r2SCAN+rVV10 predicts that Hg4SiS6 in Cc, no. 9 has a shear modulus G of 18 GPa and a modulus of elasticity in tension of 48 GPa.
r²SCAN gives a neutral oxygen vacancy defect in Ti5PtBa6O18 in P3m1, no. 156 (O-rich chemical potentials) a formation energy E_f of 2.28 eV.
r²SCAN gives SrPd in Cmcm a mass per unit volume of 5.94 g cm⁻³, a formation energy with respect to competing phases of -13 meV atom⁻¹, an atomisation energy per atom of 3.55 eV per atom and a DOS at the Fermi level of 0.24 per eV per atom.
r²SCAN gives Al15Ag16AsTe8Se24 in P1, no. 1 a bulk modulus B0 of 52 GPa.
r2SCAN+rVV10 predicts that Sn24NiGe7Te32 in R3m, no. 160 has a formation energy of -0.20 eV per atom.
the study of a defect (r2SCAN+rVV10, against HSE06's band edges) gives a cobalt interstitial defect in AlS in R3m, no. 160 an E_form (mid-gap Fermi level, growth conditions favoring the defect) of 1.76 eV and a midgap interstitial formation energy E_form relative to the elemental phase of 0.24 eV.
r²SCAN predicts that Ga4CaO7 in C2/c, no. 15 (remark: without LO-TO splitting) has a highest phonon wavenumber at q = 0 (without LO–TO splitting) of 805 cm-1.
r2SCAN+rVV10 predicts that Tl3GeTe3 in P-1, no. 2 has a V/N of 34.0 Å³/atom.
r²SCAN gives NiSrSi3 in I4mm, no. 107 a contribution of {001} to the surface area of the equilibrium crystal shape (ECS) of 0.9 %.
r²SCAN gives Ga4Ni9Mn3 in P4/mmm, no. 123 a Wulff shape elongation of 1, a degree of flatness of the equilibrium particle shape of 1.03, an average surface energy of the equilibrium crystal shape of 1.813 J/m^2, a formation energy at a particle size of 5 nm of -0.181 eV per atom and a sphericity of the equilibrium crystal shape of 0.92.
GGA-PBEsol gives Ir3Zr2Si4 in Cmce, no. 64 an average surface energy of the equilibrium crystal shape of 2.10 J/m^2, a percentage area of the main crystallographic form in the equilibrium habit of 28 %, a degree of flatness of the equilibrium particle shape of 1.04, a Wulff shape elongation of 1, a sphericity of the equilibrium crystal shape of 0.96 and a formation energy at a particle size of 5 nm of -0.757 eV per atom.
r2SCAN+rVV10 predicts that the (102) surface of ZrCuSiAs in P4/nmm has a surface energy of 1.59 J/m^2.
r²SCAN predicts that InCd2Cu2 (01-12) in P-3m1, no. 164 has an electron work function of 4.20 eV.
r²SCAN predicts that Mo17FeN36 in Cm, no. 8 (remark: the magnetic order is undecided) has a net spin moment of 0.04 μB per atom.
r2SCAN+rVV10 gives the (103) surface of Mg2HgZnS4 in I-42m a surface energy of 0.80 J/m^2.
RPBE predicts that GaY2As (010) in Cmcm, no. 63 (remark: on the Y side of (010), with the saddle 0.86 eV below the gas) has an Ea(CO2(g) dissociative adsorption, RPBE) of 0.00 eV.
r²SCAN predicts that a neutral copper vacancy defect in GaInCuAgTe4 in I-4, no. 82 (Cu-rich chemical potentials) has a formation energy E_f of 0.24 eV.
the study of doping limits (r2SCAN, against HSE06's band edges) predicts that Ga10Ge2O19 in Cmc21, no. 36 has an n-type doping limit below the conduction band minimum of 0.48 eV and a p-type Fermi-level pinning energy above the valence-band maximum of 2.62 eV.
r²SCAN predicts that Zn2PN3 in Cmc21, no. 36 has a mass per unit volume of 5.40 g cm⁻³, a formation energy with respect to competing phases of -202 meV atom⁻¹ and an atomisation energy per atom of 4.00 eV per atom.
r2SCAN+rVV10 predicts that FeZn3Hg8Te12 in P1, no. 1 has a net spin moment of 0.00 μB per atom.
r²SCAN gives Tl2CdTe2 in Ibam a V/N of 36.3 Å³/atom.
r²SCAN predicts that NiRh3B3 in R-3 has a shear modulus G of 76 GPa and a modulus of elasticity in tension of 207 GPa.
r²SCAN predicts that Ru35Nb in P-6m2, no. 187 (spin-paired calculation) has a formation energy of -0.01 eV per atom.
r²SCAN predicts that Sc5SiSe5 in C2/m, no. 12 has a shear modulus G of 50 GPa and a modulus of elasticity in tension of 123 GPa.
r2SCAN+U+rVV10 gives V5MgO10 in P1, no. 1 a bulk modulus B0 of 154 GPa.
HSE predicts that ordered Sr0.5Ca0.5Ga2O4 in Imm2, no. 44 has a V/N of 13.6 Å³/atom.
r²SCAN gives A-site-ordered spinel Cr4InLiS8 a bulk modulus B0 of 78 GPa.
r²SCAN gives IrCo in P-6m2, no. 187 a lowest formation energy of an AB + BA antisite defect pair of 0.22 eV.
r²SCAN predicts that MoHf2Si2 in P4/mbm, no. 127 has a V/N of 16.6 Å³/atom.
r2SCAN+U gives Sr7MgW16O48 in C2/m a shear modulus G of 45 GPa and a modulus of elasticity in tension of 117 GPa.
r2SCAN+rVV10 gives RhAs in Pnma a shear modulus G of 71 GPa and a modulus of elasticity in tension of 189 GPa.
a learned potential, on slabs that it relaxed and DFT didn't gives VBa4N4 in P-1, no. 2 an area-weighted surface energy of the Wulff shape (MLIP-relaxed slabs, no DFT relaxation) of 0.59 J/m^2, an area fraction of the dominant facet family in the Wulff shape (MLIP-relaxed slabs, no DFT relaxation) of 23 %, a Wulff shape flatness (MLIP-relaxed slabs, no DFT relaxation) of 1.32, an elongation of the equilibrium crystal shape from slabs relaxed with a machine-learned potential rather than DFT of 1.188 and an equilibrium morphology sphericity (slabs optimised by ML potential, not by DFT) of 0.91.